DFT results

Ca$_{4}$LaPd$_{5}$ (space group P4/mmm, #123); DFT (r2SCAN); shear modulus G: 24.1 GPa; tensile modulus: 64.0 GPa; Poisson's ratio: 0.33; D$_{calc}$: 6.21 g/cm^3; B: 61.0 GPa; elastic anisotropy index Aᵁ: 0.05
Sc3Pd2In4 (space group P-6); DFT (r2SCAN); shear modulus G: 50.9 GPa; tensile modulus: 129 GPa; Poisson's ratio: 0.27; D$_{calc}$: 7.30 g/cm^3; B: 91.1 GPa; elastic anisotropy index Aᵁ: 0.49